Compound, Symmetry, System, Theory, Result
orpiment (As2S3), -, "Sb on the S site (Sb_S) (site 1 of 3), on 1 of 24 sublattice sites", HSE06+D3(BJ), calculated HOMO-LUMO gap 1.095 eV; net spin magnetisation per cell 1 μ_B; maximum site-projected spin moment 0.501 μ_B
tetragonal LaCoC2, #76, "Al on the Co site (Al_Co), doped with 12.5% aluminum", hybrid DFT (HSE06), calculated HOMO-LUMO gap 0.000 eV
Ni2SiO4 spinel, -, "Sn on the Ni site (Sn_Ni), on 1 of 8 sublattice sites", HISS, calculated HOMO-LUMO gap 2.171 eV; net spin magnetisation per cell 14 μ_B; maximum site-projected spin moment 1.780 μ_B
In6NP3As2, Cm, "Ga substituting for In (site 4 of 6), 8.33% Ga", DFT (PBEsol), calculated HOMO-LUMO gap 0.000 eV
SrBi2Al2O7, R32, "neutral Bi vacancy, 48-atom cell", SOGGA, calculated HOMO-LUMO gap 0.168 eV
orthorhombic K3NbSe2Te2, #42, "As on the Te site (As_Te), on 1 of 8 sublattice sites", DSH, calculated HOMO-LUMO gap 1.602 eV; net spin magnetisation per cell 1 μ_B; maximum site-projected spin moment 0.371 μ_B
SbS, P-3m1, "neutral S vacancy (site 3 of 3), 36-atom cell", DFT (LDA), calculated HOMO-LUMO gap 0.000 eV
rhombohedral GaAl6P2As5, #160, "neutral missing As atom (v_As) (site 3 of 5), 42-atom host supercell", hybrid DFT (HSE06), calculated HOMO-LUMO gap 0.000 eV
tetragonal SrTiO3, #140, "W on the Ti site (W_Ti), on 1 of 8 sublattice sites", hybrid DFT (HSE06), calculated HOMO-LUMO gap 0.000 eV
trigonal W2Mo2S5Te3, #156, "Sb on the Te site (Sb_Te) (site 3 of 3), on 1 of 9 sublattice sites", hybrid DFT (HSE06), calculated HOMO-LUMO gap 0.000 eV
tetragonal ZrS, #109, "Sn on the Zr site (Sn_Zr), on 1 of 18 sublattice sites", DFT (PBEsol), calculated HOMO-LUMO gap 0.000 eV
cubic BaSi2, -, "Ga on the Si site (Ga_Si), doped with 12.5% gallium", SCAN, calculated HOMO-LUMO gap 0.000 eV
triclinic AlPS3Se, #1, "Co on the Al site (Co_Al), on 1 of 6 sublattice sites", hybrid DFT (HSE06), calculated HOMO-LUMO gap 1.026 eV; net spin magnetisation per cell 4 μ_B; maximum site-projected spin moment 2.668 μ_B
trigonal Sc3In2Al3N8, #156, "neutral missing In atom (v_In) (site 1 of 2), 48-atom host supercell", DD-r2SCANH, calculated HOMO-LUMO gap 1.032 eV; net spin magnetisation per cell 3 μ_B; maximum site-projected spin moment 0.786 μ_B
rhombohedral TlTaF6, #148, "Zn on the Tl site (Zn_Tl), on 1 of 4 sublattice sites", RS-DDH, calculated HOMO-LUMO gap 4.197 eV; net spin magnetisation per cell 1 μ_B; maximum site-projected spin moment 0.432 μ_B
β-ZnP2, P21/c, "Au substituting for P (site 4 of 4), 1 in 16", DFT (LDA), calculated HOMO-LUMO gap 0.000 eV